Simulation summary

Task: estimate the r²SCAN result for monoclinic Ga$_{2}$In$_{3}$Sn$_{2}$ (space group C2/m, #12).
Answer: mean In Bader volume 25.9 Å^3, mean Ga Bader volume 20.9 Å^3 and mean Sn Bader volume 27.4 Å^3

Q: What does r²SCAN give for Rb3RuOF5 (space group I4mm)?
A: The mean Rb Bader volume is 26.7 Å^3, the mean Ru Bader volume is 11.0 Å^3, the mean O Bader volume is 17.9 Å^3 and the mean F Bader volume is 16.5 Å^3.

Task: estimate the r2SCAN+rVV10 result for monoclinic C$_{10}$H$_{7}$Cu$_{3}$I$_{2}$N$_{2}$S (space group C2/m, #12).
Answer: mean Cu Bader volume 14.3 Å^3, mean C Bader volume 10.4 Å^3, mean N Bader volume 13.0 Å^3, mean H Bader volume 6.2 Å^3, mean S Bader volume 19.7 Å^3 and mean I Bader volume 44.3 Å^3

Q: What does r²SCAN give for tetragonal Au$_{2}$F$_{8}$Mg (space group I-4, #82)?
A: The mean Mg Bader volume is 5.1 Å^3, the mean Au Bader volume is 18.3 Å^3 and the mean F Bader volume is 13.6 Å^3.

Task: estimate the r²SCAN result for tetragonal CuNiPd$_{6}$ (space group P4/mmm, #123).
Answer: mean Ni Bader volume 11.0 Å^3

Q: What does r²SCAN give for hexagonal In$_{3}$Pd$_{3}$Sr (space group P6$_{3}$/m, #176)?
A: The mean Sr Bader volume is 18.2 Å^3, the mean Pd Bader volume is 23.1 Å^3 and the mean In Bader volume is 24.6 Å^3.

Q: What does r²SCAN give for cubic Al$_{3}$Ge$_{3}$INa$_{4}$O$_{12}$ (space group P-43n, #218)?
A: The mean Na Bader volume is 9.5 Å^3, the mean Al Bader volume is 3.6 Å^3, the mean Ge Bader volume is 8.0 Å^3, the mean O Bader volume is 20.0 Å^3 and the mean I Bader volume is 69.2 Å^3.

Q: What does r²SCAN give for monoclinic La$_{4}$Mg$_{7}$Sn$_{6}$ (space group C2/m, #12)?
A: The mean La Bader volume is 26.1 Å^3, the mean Mg Bader volume is 8.6 Å^3 and the mean Sn Bader volume is 50.8 Å^3.

Task: estimate the r2SCAN+rVV10 result for (ClF2)(BF4) (space group P21/c).
Answer: mean B Bader volume 1.0 Å^3, mean Cl Bader volume 14.5 Å^3 and mean F Bader volume 14.1 Å^3

Q: What does r²SCAN give for hexagonal O$_{4}$PY (space group P6$_{2}$22, #180)?
A: The mean Y Bader volume is 12.6 Å^3, the mean P Bader volume is 2.7 Å^3 and the mean O Bader volume is 15.8 Å^3.

Q: What does r2SCAN+rVV10 give for triclinic C$_{9}$H$_{13}$FN$_{6}$O$_{3}$ (space group P-1, #2)?
A: The mean C Bader volume is 7.5 Å^3, the mean H Bader volume is 3.9 Å^3, the mean O Bader volume is 17.5 Å^3, the mean N Bader volume is 14.8 Å^3 and the mean F Bader volume is 15.7 Å^3.

Q: What does r²SCAN give for tetragonal Cr$_{4}$MnV$_{5}$ (space group P4/mmm, #123)?
A: The mean V Bader volume is 11.4 Å^3, the mean Cr Bader volume is 13.9 Å^3 and the mean Mn Bader volume is 14.6 Å^3.

Q: What does r²SCAN give for orthorhombic As$_{2}$Ge$_{2}$Zr$_{5}$ (space group Cmce, #64)?
A: The mean Zr Bader volume is 15.6 Å^3, the mean Ge Bader volume is 22.8 Å^3 and the mean As Bader volume is 26.1 Å^3.

Task: estimate the r²SCAN result for tetragonal FeSc$_{2}$Y (space group P4/mmm, #123).
Answer: mean Y Bader volume 31.4 Å^3, mean Sc Bader volume 15.1 Å^3 and mean Fe Bader volume 27.7 Å^3

Q: What does r²SCAN give for monoclinic AlCa$_{3}$N$_{3}$ (space group P2$_{1}$/c, #14)?
A: The mean Ca Bader volume is 12.8 Å^3, the mean Al Bader volume is 4.0 Å^3 and the mean N Bader volume is 19.8 Å^3.

Q: What does r²SCAN give for orthorhombic O$_{6}$Pb$_{3}$U (space group Pnma, #62)?
A: The mean Pb Bader volume is 24.6 Å^3, the mean U Bader volume is 14.3 Å^3 and the mean O Bader volume is 14.7 Å^3.

Q: What does r²SCAN give for Cd(SO2)2(AsF6)2 (space group Fdd2)?
A: The mean Cd Bader volume is 14.1 Å^3, the mean As Bader volume is 5.0 Å^3, the mean S Bader volume is 13.5 Å^3, the mean O Bader volume is 16.0 Å^3 and the mean F Bader volume is 14.2 Å^3.

Task: estimate the r²SCAN result for orthorhombic AsCeRh (space group Pnma, #62).
Answer: mean Ce Bader volume 19.4 Å^3, mean Rh Bader volume 20.2 Å^3 and mean As Bader volume 21.2 Å^3

Q: What does r²SCAN give for trigonal Cu$_{6}$IrZn$_{10}$ (space group P-31m, #162)?
A: The mean Ir Bader volume is 20.3 Å^3, the mean Cu Bader volume is 12.7 Å^3 and the mean Zn Bader volume is 12.7 Å^3.

Q: What does r²SCAN give for rhombohedral AlPt$_{4}$YZn$_{2}$ (space group R-3m, #166)?
A: The mean Y Bader volume is 14.3 Å^3, the mean Pt Bader volume is 22.4 Å^3, the mean Zn Bader volume is 11.7 Å^3 and the mean Al Bader volume is 4.6 Å^3.

Q: What does r²SCAN give for monoclinic Ga$_{3}$N$_{3}$Ti$_{4}$Y$_{2}$ (space group C2/c, #15)?
A: The mean Y Bader volume is 14.7 Å^3, the mean Ti Bader volume is 10.1 Å^3, the mean Ga Bader volume is 22.2 Å^3 and the mean N Bader volume is 12.5 Å^3.

Q: What does r2SCAN+rVV10 give for tetragonal NbTe$_{4}$ (space group P4/ncc, #130)?
A: The mean Nb Bader volume is 14.9 Å^3 and the mean Te Bader volume is 33.3 Å^3.

Q: What does r2SCAN+rVV10 give for orthorhombic ISeZr (space group Pmmn, #59)?
A: The mean Zr Bader volume is 14.5 Å^3, the mean Se Bader volume is 29.9 Å^3 and the mean I Bader volume is 42.5 Å^3.

Q: What does r²SCAN give for triclinic Ag$_{2}$Ga$_{3}$Zn$_{6}$ (space group P-1, #2)?
A: The mean Ag Bader volume is 18.1 Å^3, the mean Zn Bader volume is 14.6 Å^3 and the mean Ga Bader volume is 16.7 Å^3.